Computed values

With PET-OMat-S (machine-learned potential), we obtain for a neutral Cu monovacancy (VCu) in SrCuP (space group P63/mmc, No. 194) (vs. pure elements, 24 atoms/cell) a ΔEf of 0.60 eV.

Calculations on a neutral Ge-on-Sn antisite (site 2 of 2) in SnGe3 (space group P3m1) (32-atom cell, Sn-rich) with PW91 (remark: doubtful: it includes the strain energy of another functional's geometry) yield a ΔEf of -0.42 eV.

Calculations on a neutral P antisite on the Ga site (PGa) in gallium(III) phosphide (space group R-3m, No. 166) (P-rich chemical potentials, 28 atoms per supercell, biaxial ε∥ = +0.75% in (0001)) with DFT-PBE yield a ΔEf of 1.58 eV.

With MACE-MPA-0+D3(BJ) (machine-learned potential), we obtain for a neutral Nb monovacancy (VNb) in ordered LiTa0.5Nb0.5O3 (space group R3, No. 146) (vs. pure elements, 40 atoms/cell) a ΔEf of 16.72 eV.

With DFT-PBE, we obtain for the neutral N self-interstitial (N_{i}) in Ti3CN2 (space group P-3m1, No. 164) (vs. pure elements, 24 atoms/cell) a ΔEf of 3.82 eV.

With PBE+D3(BJ), we obtain for a neutral S monovacancy (VS) (next to 3 Nb) in NbWS4 (space group P-6m2, No. 187) (vs. pure elements, 24 atoms/cell) a ΔEf of 2.84 eV.

Calculations on the neutral As self-interstitial (As_{i}) in ordered In0.8Al0.2P0.8As0.2 (space group Cm, No. 8) (vs. pure elements, 30 atoms/cell) with MACE-MPA-0 (machine-learned potential) yield a ΔEf of 1.68 eV.

Calculations on a neutral Ni vacancy (4-fold site) in Ni3S4 (space group I41/amd) (28-atom cell, S-rich) with SevenNet-0 (machine-learned potential) yield a ΔEf of 0.37 eV.

With SevenNet-l3i5+D3(BJ) (machine-learned potential), we obtain for a neutral Al monovacancy (VAl) (site 2 of 4) in InAl2N3 (space group Cm, No. 8) (vs. pure elements, 36 atoms/cell) a ΔEf of 9.65 eV.

Calculations on a neutral N monovacancy (VN) (site 2 of 6) in ScGa2Al3N6 (space group Cm, No. 8) (vs. pure elements, 36 atoms/cell) with RPBE (remark: doubtful: it includes the strain energy of another functional's geometry) yield a ΔEf of 4.20 eV.

With DFT-PBEsol, we obtain for a neutral Si monovacancy (VSi) (next to 3 Mo, 5 Si and 2 W) in W2MoSi6 (space group C222, No. 21) (vs. pure elements, 36 atoms/cell) a ΔEf of 1.36 eV.

With MACE-MPA-0 (machine-learned potential), we obtain for a neutral Si monovacancy (VSi) (next to 2 Co, 2 Ni and 6 Si) in CoNi3Si8 (space group Pmmm, No. 47) (vs. pure elements, 24 atoms/cell) a ΔEf of 1.30 eV.

With MACE-MPA-0 (machine-learned potential), we obtain for a neutral Hg vacancy in Pt2HgSe3 (space group P-3m1) (36-atom cell, from the pure elements) a ΔEf of 0.41 eV.

With DFT (LDA), we obtain for a neutral Se monovacancy (VSe) (site 2 of 6) in ordered InTe0.125S0.125Se0.75 (space group Cm, No. 8) (vs. pure elements, 32 atoms/cell) (remark: doubtful: it includes the strain energy of another functional's geometry) a ΔEf of 2.59 eV.

With DFT-PBE, we obtain for a neutral H monovacancy (VH) in calcium nitride hydride (space group P-3m1, No. 164) (vs. pure elements, 36 atoms/cell) (remark: doubtful: it includes the strain energy of another functional's geometry) a ΔEf of 0.99 eV.

Calculations on a neutral Pb antisite on the Au site (PbAu) in Au2Pb (space group I41/amd, No. 141) (Pb-rich chemical potentials, 24 atoms per supercell, biaxial ε∥ = -0.8% in (001)) with DFT-PBEsol yield a ΔEf of 0.08 eV.

Calculations on the neutral C interstitial (C_{i}) in Li2RhPtGa4 (space group R-3m, No. 166) (vs. pure elements, 32 atoms/cell) with vdW-DF2 (remark: doubtful: it includes the strain energy of another functional's geometry) yield a ΔEf of 3.48 eV.

Calculations on a neutral La vacancy in LaIrSi3 (space group I4mm) (25-atom cell, from the pure elements) with PET-MAD-S 1.6 (machine-learned potential) yield a ΔEf of 4.39 eV.

With MACE-MPA-0 (machine-learned potential), we obtain for a neutral N monovacancy (VN) (next to 4 Ga) in ordered Ga0.75Al0.25N (space group Amm2, No. 38) (vs. pure elements, 32 atoms/cell) a ΔEf of 3.27 eV.

With PBE+D3(BJ), we obtain for a neutral Si antisite on the C site (SiC) (site 3 of 4) in ordered Sn0.25Si0.75C (space group P3m1, No. 156) ((0001) biaxial strain ε = -1.5% (indexed on the ordered crystal's axes), 32 atoms per cell, elemental reference states) (remark: doubtful: it includes the strain energy of another functional's geometry) a ΔEf of 3.94 eV.

With PBE+D3(BJ), we obtain for a neutral Ga monovacancy (VGa) (site 3 of 3) in Ga5BAs6 (space group Pmm2, No. 25) (vs. pure elements, 24 atoms/cell) (remark: doubtful: it includes the strain energy of another functional's geometry) a ΔEf of 2.75 eV.

With MACE-MPA-0 (machine-learned potential), we obtain for a neutral As monovacancy (VAs) in ordered NbAs0.25P0.75 (space group C2, No. 5) (vs. pure elements, 32 atoms/cell) a ΔEf of 2.70 eV.

With MACE-MPA-0 (machine-learned potential), we obtain for a neutral O monovacancy (VO) (site 5 of 8) in ordered ZnIn0.5Al1.5O4 (space group P1, No. 1) (vs. pure elements, 28 atoms/cell) a ΔEf of 4.85 eV.

With PET-OMat-S (machine-learned potential), we obtain for a neutral Rh monovacancy (VRh) in L12 TiRh3 (Ti-rich limit, 32-atom supercell) a ΔEf of 1.49 eV.